r2SCAN shifted to the HSE06 gap gives triclinic BiO5PPb (P-1) a refractive index n for 589 nm light polarised at 33° to the c axis of 2.02, a refractive index at 589 nm for light polarized at 29° to b of 2.06 and a real part of the refractive index at 589 nm with the electric field 38° off the a axis of 2.08.
r2SCAN+rVV10 shifted to the HSE06 gap gives rhombohedral AcSSeTl (R3m) a n⊥c (λ = 589 nm) of 2.74 and a n (E ∥ c, λ = 589 nm) of 2.73.
r2SCAN+rVV10 shifted to the HSE06 gap predicts that trigonal Br3Cl3INb3Se (P3m1) has a n⊥c (λ = 589 nm) of 2.37 and a n (E ∥ c, λ = 589 nm) of 2.64.
r2SCAN+rVV10 shifted to the HSE06 gap gives monoclinic P4O7 (tetraphosphorus heptoxide) (P21/c) an index of refraction at 589 nm approximately perpendicular to the bc-plane of 1.74, a refractive index n along [010] at λ = 589 nm of 1.78 and a refractive index n for 589 nm light polarised at 6° to the c axis of 1.79.
r2SCAN+rVV10 shifted to the HSE06 gap gives monoclinic PtS6Te2 (C2/m) a real part of the refractive index at 589 nm with the electric field 20° off the a axis of 3.38, a refractive index n for 589 nm light polarised at 42° to the c axis of 4.17 and a refractive index n along [010] at λ = 589 nm of 4.46.
r2SCAN shifted to the HSE06 gap gives monoclinic AuCd2O6Pu (C2/m) a refractive index n for 589 nm light polarised at 44° to the c axis of 2.00, a refractive index n along [010] at λ = 589 nm of 2.13 and a real part of the refractive index at 589 nm with the electric field 19° off the a axis of 2.34.
r2SCAN shifted to the HSE06 gap gives monoclinic Bi4FeS7 (C2/m) a refractive index n for 589 nm light polarised at 26° to the c axis of 3.39, a real part of the refractive index at 589 nm with the electric field 12° off the a axis of 3.78 and a refractive index n along [010] at λ = 589 nm of 4.19.
r2SCAN shifted to the HSE06 gap gives tetragonal As2InO8Sc (I-4m2) a n⊥c (λ = 589 nm) of 1.87 and a n (E ∥ c, λ = 589 nm) of 1.99.